Simulation summary

transition-state theory on rev-vdW-DF2//r2SCAN+rVV10 gives the reaction O-H* + WF6 → O-WF5* + HF (first ligand exchange) on AlN(10-10) with OH on every surface Al and H on every surface N, one per atom (0.93 nm² surface cell) (remark: r2SCAN+rVV10 missed its lab check on barriers; other bonds change too; the products lie above the transition state) a log10 of the rate coefficient in s⁻¹ for crossing the barrier out of the adsorbed state at 100 °C of 9.3, a log10 of the rate coefficient in s⁻¹ for crossing the barrier out of the adsorbed state at 200 °C of 10.2, a log10 of the rate coefficient in s⁻¹ for crossing the barrier out of the adsorbed state at 300 °C of 10.7 and a log10 of the rate coefficient in s⁻¹ for crossing the barrier out of the adsorbed state at 400 °C of 11.1. HSE06 (relaxed in HSE06) predicts that a-InGaZnO4 containing one V_O (cooling rate = 270 K/ps) (S8 (168-atom structural model)) (remark: a learned potential made the glass; not checked against measurements; corrected for the glass's own relaxation) has an activation energy for long-range migration out of the deepest trap site, charge +2 of 1.16 eV. PBEsol on HSE06 geometries gives the (Sb_Si–Te_Si) defect complex in diamond cubic silicon (charge 0, spin 1/2, about C3v symmetry, nucleus: Si with 4 Si at 2.35 to 2.36 Å, 5.72 Å from the atom with the most spin, mean of 6 alike) (remark: the cell is far too small for this state; the isotropic part lacks core polarization) a ²⁹Si isotropic hyperfine coupling constant of -21.3 MHz and an axial component b of the ²⁹Si hyperfine tensor (A∥ = a + 2b) of -0.25 MHz. RPBE on rescaled r2SCAN geometries predicts that a freestanding nanowire (growth direction [010], diameter 1.05 nm) of IrSi (iridium monosilicide) (space group Pnma) (20 atoms per unit cell, composition Ir10Si10) (remark: not checked against measurements) has an E − E_bulk per atom at 0 K of 0.740 eV per atom and a surface excess energy based on nominal area at 0 K of 2.16 J/m2.